DFT results

La3NiAlS7 (P63, No. 173) by r2SCAN → rms displacement of La along c at 298 K 0.102 Å, root mean square atomic displacement (La, ⊥ c, 298 K) 0.089 Å, rms displacement of Ni along c at 298 K 0.102 Å, root mean square atomic displacement (Ni, ⊥ c, 298 K) 0.095 Å, rms displacement of Al along c at 298 K 0.081 Å, root mean square atomic displacement (Al, ⊥ c, 298 K) 0.096 Å
InAlO3 (R-3, No. 148), positive charge carriers (holes) by r²SCAN + SOC → maximum PF/τ at 300 K 28 ×10¹⁰ W/(m K² s), maximum PF/τ at 600 K 51 ×10¹⁰ W/(m K² s), maximum PF/τ at 900 K 61 ×10¹⁰ W/(m K² s)
cerium fluorosulfide (P4/nmm, No. 129) by r2SCAN → net spin moment 0.33 μ_B/atom
sapphire (aluminium oxide) by r2SCAN → mean linear CTE at 300 K 5.6 ppm/K, mean coefficient of linear thermal expansion from 300 to 1000 K 7.7 ppm/K, coefficient of thermal expansion at 300 K in the full quasiharmonic approximation 5.7 ppm/K, mode-averaged Grüneisen parameter ⟨γ⟩ at T = 300 K 1.36, (∂P/∂T)_V at 300 K 4.2 MPa/K, volumetric expansion from zero-point vibrations relative to the static lattice 0.95 % of volume; vs experiment: linear thermal expansion coefficient 7.5 10⁻⁶/K (sapphire), Grüneisen parameter 1.27 (α-Al2O3, 298 K)
Sr6HoSc(BO3)6 (R-3) by r2SCAN → highest polar longitudinal optical phonon frequency 1355 cm-1
BeGeN2 (Pna21, No. 33), conduction electrons by HSE06 + SOC → maximum PF/τ at 600 K with a Seebeck coefficient of at least 100 μV/K in magnitude 6.7 ×10¹⁰ W/(m K² s), maximum PF/τ at 900 K with a Seebeck coefficient of at least 100 μV/K in magnitude 13 ×10¹⁰ W/(m K² s)
TiP2S8 (P-4n2, No. 118), T/K = 300 by r²SCAN+rVV10 → phonon thermal conductivity 1.4 W/(m K), phonon thermal conductivity of the isotopically pure crystal 1.5 W/(m K), κ_L at 100 nm grain size 1.1 W/(m K), thermal diffusivity due to phonons 0.99 mm²/s, isochoric heat capacity per unit volume 1.45 MJ/(m³ K), C_v-weighted anharmonic phonon linewidth as % of frequency 2.3
ZnInAlTe3Se (P1, No. 1) by r²SCAN and r²SCAN+rVV10 (remark: signs depend on the cell's orientation) → electronic contribution to the electro-optic coefficient r63 3.84 pm/V, electronic contribution to the electro-optic coefficient r41 3.96 pm/V, electronic contribution to the electro-optic coefficient r52 3.88 pm/V, electronic contribution to the electro-optic coefficient r23 -0.81 pm/V, electronic contribution to the electro-optic coefficient r42 -0.98 pm/V, electronic contribution to the electro-optic coefficient r43 -0.46 pm/V
BaV4O9 (P2/c, No. 13), T/K = 300 by r²SCAN+U → median heat-carrier speed in the least thermally conductive direction 1.7 km/s, median heat-carrier lifetime in the least thermally conductive direction 15 ps
palladium diphosphide (C2/c, No. 15), T/K = 300 by r2SCAN → lattice thermal conductivity κ_L in the a direction 34 W/(m K), κ_L along b 46 W/(m K), LTC along the c-axis 48 W/(m K)
Zn3GaCr8S16 (R3m, No. 160) by r2SCAN → Zn RMS displacement per axis at 298 K 0.089 Å, Ga RMS displacement per axis at 298 K 0.080 Å, Cr RMS displacement per axis at 298 K 0.073 Å, S RMS displacement per axis at 298 K 0.077 Å
TiSn7O16 (Immm, No. 71), conduction electrons by HSE06 + SOC → Seebeck coefficient at 300 K and a carrier concentration of 1e+18 cm⁻³ -328 μV K⁻¹, Seebeck coefficient at 300 K and a carrier concentration of 1e+19 cm⁻³ -146 μV K⁻¹, Seebeck coefficient at 300 K and a carrier concentration of 1e+20 cm⁻³ -49 μV K⁻¹